r²SCAN+rVV10 run on RuBiAgO4 (P-1) finished: largest atomic moment = 0.66 μB, magnetisation = 0.00 T, size of the spin polarisation at Fermi level = 0.00 %, lead of parallel spins over the best other order = -14 meV per magnetic atom
r²SCAN run on V2HfC (I4/mmm) finished: energy of formation = -0.48 eV per atom
G0W0 from r²SCAN, before the exciton run on VKO3 (Pbcm) finished: calculated band gap by G0W0, before the exciton = 5.49 eV
r²SCAN run on IrCaBaRaO6(111) surface (F-43m) finished: surface energy = 1.14 J/m²
r²SCAN run on Ir2Sc2B (Pmmm) finished: density = 10.29 g/cm³, energy above competing phases = 250 meV/atom, cohesive energy = 6.47 eV/atom, states at Fermi level = 0.45 per eV per atom
LDA run on Sn3Pd4Co2Sc3 (I4/mmm) finished: shear modulus = 53 GPa, Young's modulus = 142 GPa
r²SCAN run on Ru4TiCr2MgBa8O24 (P4/mmm) finished: bulk modulus = 163 GPa
r²SCAN run on Cu3VO6 (P-1) finished: density = 5.27 g/cm³, energy above competing phases = 10 meV/atom, cohesive energy = 4.68 eV/atom
r²SCAN run on BeV12Nb4B9(102) surface (P4/mcc) finished: surface energy = 3.27 J/m²
r²SCAN run on VTi4N4 (I4/m), spin-unpolarized finished: energy of formation = -1.72 eV per atom
r²SCAN run on Li6LaAs3 (R-3m), (0001) surface (remark: may be polar) finished: surface energy = 0.70 J/m²
AFQMC on cohesion (with the RPA's size correction) run on Zn2SrN2 (P-3m1) finished: cohesive energy by AFQMC = 3.25 eV per atom, share of the cohesive energy that comes from correlation = 59 %
r²SCAN+rVV10 run on Hg3As4O12Cl2(0001) surface (R-3) finished: surface energy = 0.06 J/m²
r²SCAN+rVV10 run on Ag4ZrAs3 (P2_1/m) finished: energy of formation = -0.31 eV per atom
r²SCAN run on Ba2RuNbO6 (Pm-3m) finished: shear modulus = 98 GPa, Young's modulus = 249 GPa
r²SCAN+U, by a search for non-collinear orders run on TiV2O4 (P-3m1) finished: net moment with spins free to turn = 0.00 μB per formula unit